According to DD-r²SCAN, Mg-site B paired with an O monovacancy in cubic MgO [Fm3̄m, No. 225] (ground-state configuration in each charge state) (remark: not checked against measurements) has a P_min (q = +3, E_F at VBM), lowest principal value of the elastic dipole tensor P_ij (P > 0 for expansion) of 5.6 eV, an intermediate principal double-force moment of the defect (elastic dipole, positive = expansive), charge +3, Fermi level at the top of the valence band of 10.6 eV and a maximum eigenvalue of the elastic dipole tensor P_ij for q = +3 and E_F = E_VBM (positive = expansive) of 15.7 eV. At the rev-vdW-DF2//r²SCAN+rVV10 level, the reaction C6H13S* → C6H13* + S* at a full inhibitor layer of hexanethiol (bound by HexSH → C6H13S* + ½ H2; 5.7 per nm²) on clean (0001) facet of Ru (A = 1.57 nm² per cell) (remark: r2SCAN+rVV10 missed its lab check on layers' densities and losses) shows an energy barrier to reaction of 0.67 eV. At the RPBE level, the Mo-terminated A15 Mo3Si(001) / 4 atomic planes of hcp Ru(0001) / Mo-terminated A15 Mo3Si(001) junction (listed from the bottom up, matched at 4:15:4 surface cells, strained by up to 1.4%, each crystal's close-packed rows turned from the last one's by 14° then 14°) (remark: the same calculation in r2SCAN missed its lab check; an idealized interface) shows an interfacial work of adhesion between Ru and the overlying Mo₃Si of 3.07 J/m². According to rev-vdW-DF2, the reaction Ti(CH3)Cl3* + Si* → Ti(CH3)Cl2* + SiCl* on Si-terminated C49-TiSi2(021) (axes a < c < b) (remark: this method missed its lab check) has a ΔE‡ from the separately adsorbed reactants of 0.42 eV. At the a mean-field microkinetic model on r²SCAN+rVV10//rev-vdW-DF2 (worse than guessing on published processes) level, thermal ALD of Al3Ti on Al-terminated Al3Ti(110) from TiBr4, then AlI3, then H2 (doses: 10 Pa for 2 s then 100 Pa for 10 s then 100 Pa for 10 s, with 5 s purges) (remark: this model missed its lab check; etching; that may be false, as this functional puts deposition too far uphill; the amount may depend on the film's assumed reach) shows a net growth per cycle of aluminum at a deposition temperature of 300 °C of -11 atoms/nm², a net growth per cycle of titanium at a deposition temperature of 300 °C of -3.8 atoms/nm², a net growth per cycle of aluminum at a deposition temperature of 400 °C of -11 atoms/nm² and a net growth per cycle of titanium at a deposition temperature of 400 °C of -3.8 atoms/nm². According to scalar-relativistic Hartree-Fock, a free pair of neutral chromium and thallium atoms (head-on impact, CM-frame energies, lowest electronic state obtained) (remark: not checked against measurements) has a r_min(E = 300 eV) of 0.891 Å, a r_min(E = 1000 eV) of 0.655 Å and a r_min(E = 3000 eV) of 0.4709 Å. According to RPBE, rhombohedral Al₂O₃ [R3̄c, No. 167] (corundum phase, under isotropic tensile stress) (remark: past the first instability in r2SCAN) has a hydrostatic tensile stress at a mean linear strain of 10% of 34.7 GPa, a hydrostatic tensile stress at a mean linear strain of 10.9% of 35.1 GPa, a hydrostatic tensile stress at a mean linear strain of 12% of 34.6 GPa and a hydrostatic tensile stress at a mean linear strain of 12.2% of 34.3 GPa. At the GGA-PBEsol level, PbNbS2 [P63/mmc] (r2SCAN structure) shows a product of bulk resistivity and electron mean free path for current along a, with constant mean free path of 18.1 ×10⁻¹⁶ Ω m², a ρ₀λ product along c (constant mean free path approximation) of 52.2 ×10⁻¹⁶ Ω m² and a ρ×λ figure of merit (constant mean free path, from the isotropic average of the conductivity tensor) of 23.1 ×10⁻¹⁶ Ω m². At the r²SCAN level, Zn-Ti co-doped wurtzite AlN with 8.33% Zn and 8.33% Ti on the cation sites (single-domain, fully relaxed Al₄₀Zn₄Ti₄N₄₈ supercell, one special quasi-random structure) (remark: the same calculation in r2SCAN+rVV10 missed its lab check) shows a d33 of 6.8 pm/V, a d31 of -2.6 pm/V, a d15 of -2.3 pm/V and an effective thin-film piezoelectric constant d33,f, clamped in plane, along c of 5.05 pm/V. According to ωB97X-D3(BJ), gaseous SiBr4⁻ (doublet, anion of: silicon tetrabromide) has a zero-point energy E_ZP of 0.107 eV, a min. harmonic vib. freq. of 56 cm⁻¹ and a highest harmonic frequency ω_max of 409 cm⁻¹. At the PBEsol ΔSCF on r²SCAN+rVV10 geometries level, a surface O atom (bonded to Si, and to Si of the adsorbate; 0.4 Å below the adsorbate-free surface's top heavy atom) beside the adsorbed product of the step O-SiCl3* + H2O → O-SiCl2(OH)* + HCl (earlier: SiCl4 binds at O-H and loses Cl as HCl) on a-SiO₂ (4.1 OH/nm²) (θ = 0.69 nm⁻²) (remark: its lab check passed, but had no case like this; one small patch, and a learned potential made the glass; the surface is metastable, as it has a lower form; the product may have lower forms) shows a binding energy E_b of the oxygen 1s level with respect to the vacuum level of the surface without adsorbates (calibrated to one measured line) of 538.27 eV and a ΔBE(O 1s) vs. the substrate peak of 0.11 eV. According to rev-vdW-DF2, the reaction H2* → 2 H* on Ir(111) precovered with 16.5 Si per nm² (1.03 nm² cell) (remark: not checked against measurements; the surface itself rearranges; the layer has a lower arrangement that the search missed; the layer is metastable) has a reaction energy at infinite separation of the adsorbed species of -1.07 eV. At the HISS level, an O vacancy with added H near the interface of amorphous Al2O3 on amorphous InGaZnO4 (1.6 Å into the amorphous InGaZnO4 from interface 2) (remark: one site in one model; includes a wider rearrangement of the stack; not checked against measurements) shows a binding energy with respect to atomic H (positive = exothermic binding), q = +1 → +1 of 3.31 eV. At the r²SCAN ΔSCF on HSE06 geometries level, an O atom (bonded to 2 Si at 1.59 to 1.63 Å with an angle of 132°; 4.3 Å from the defect's centre; 0.9 Å into the amorphous SiO2 from the interface) at an O vacancy (charge -1; spin moment 1 μB; 2.7 Å into the amorphous SiO2 from the interface) in a stack of SiO₂ with an underlying Si₃N₄ layer (remark: atoms' shifts narrowly missed their lab check; one small model of the interface; the mean of any spin-split line) shows an O 1s core-level shift with respect to the mean binding energy in the interior of a-SiO₂ without the defect of -1.16 eV. According to r²SCAN, the 12 O atoms (those within 4 Å of the defect) at an O vacancy (charge +2; the missing O was bonded to 1 In, 1 Ga and 2 Zn; nearest metals Zn at 1.7 Å, Zn at 2.1 Å, Ga at 2.3 Å, In at 2.7 Å and Zn at 3.1 Å) in amorphous InGaZnO_x (In/Ga/Zn molar ratio 1/1/4) (remark: not checked against measurements; a learned potential made the glass; without the cell's charged background, about 0.2 eV higher per unit of positive charge) has a mean initial-state ΔE_B(O 1s) relative to the same atoms with no defect of 0.30 eV. According to r²SCAN+rVV10, tetragonal (P42/nmc) Hf0.25Zr0.75O2 with Ge on 6.25% of the cation sites (stress-free, one quasi-random Zr23Hf7Ge2O64 cell) has a mean net Bader charge of Ge of 2.49 e, a mean net Bader charge of Zr of 2.70 e, a mean net Bader charge of Hf of 2.74 e and a mean net Bader charge of O of -1.35 e. According to GGA-PBEsol, the band of the bend of SiH bonded to three Si (mixed with the twist of SiH2 bonded to C and Si; 5 modes per cell) at the reacting site before the step SiH2CH3* → SiH* + CH4(g) (at two bonded surface atoms (Si-SiH2CH3 and Si-H)) on Si(110) slab with H atoms on the remaining surface sites (in-plane cell area of 1.3 nm²) has an intensity-weighted mean harmonic frequency of 590 cm⁻¹. According to RPBE on r²SCAN+rVV10 geometries, one Li atom on free-standing pristine monolayer 1T-PtS2 (remark: not checked against measurements) has a through-plane migration barrier across the sheet from the landing site of 2.49 eV. According to r²SCAN with HSE06 band edges, Ca-site Li in cubic CaF₂ [Fm3̄m, No. 225] (remark: this method missed its lab check on levels) has a zero-phonon energy for electron capture at a centre of charge 0 of 7.97 eV, a Franck–Condon shift for electron capture at charge 0 of 3.07 eV, a mean phonon energy of the q → q − 1 electron-capture transition with q = 0 of 49 meV, a lower limit on the Huang–Rhys factor for electron capture by a center of charge 0 of 63.2, a classical ΔE_b for nonradiative electron capture at charge 0 of 1.95 eV and a free-to-bound emission linewidth at room temperature (electron capture in charge state 0) of 1.06 eV. According to HSE06//r²SCAN+rVV10, the reaction F(g) → F(surface) on initially unpassivated, dimerized diamond (100) in the symmetric (2×1) structure, after adsorbing 15.8 fluorine atoms per nm² (surface area of 1.01 nm² per cell) (remark: r2SCAN+rVV10 missed its lab check on metals; r2SCAN+rVV10's magnetism here may be an artefact) has an avg. reaction energy, zero to current coverage of -4.49 eV. According to r²SCAN+rVV10, monoclinic Hf₀.₅Zr₀.₅O₂, space group P21/c, doped with scandium (12.5% of cation sites) and containing 3.12% compensating oxygen vacancies (in-plane cell vectors of the polar phase's (111) plane scaled by +2% biaxial strain, own orientation of lowest energy, one special quasi-random Hf₁₄Zr₁₄Sc₄O₆₂ cell) has a CN_eff(Sc) of 6.1, a mean bond length at Sc sites of 2.122 Å, a CN_eff(Hf) of 6.5, a mean bond length at Hf sites of 2.116 Å, a CN_eff(Zr) of 6.5 and a mean bond length at Zr sites of 2.134 Å. At the CCSD(T)//ωB97X-D3(BJ) level, gaseous Ga(OH) (name: hydroxogallium) (remark: not checked against measurements) shows a vertical ionisation energy (VIE) of 9.76 eV and an adiabatic ionization potential of 9.67 eV. At the HSE level, tetragonal Hf₂Ni₂Sn [P4/mbm, No. 127] (structure optimized with r2SCAN) shows a ⟨v_F⟩ of 6.56 ×10⁵ m/s. According to r²SCAN+rVV10, N(O) substitutional point defect at the 180° domain wall with (100) wall plane in FE orthorhombic Pca2_1 ZrO₂ (with the tetragonal pattern reversed and the polar layers in register, charge -1, defect at (0.25, 0.25, 0.25) of the non-polar parent's cell, 4-fold O site, one defect per 51 Å² of wall, wall moving with oxygen crossing the cation plane) (remark: not checked against measurements) has a DW migration barrier, defect-free, same wall area of 0.077 eV.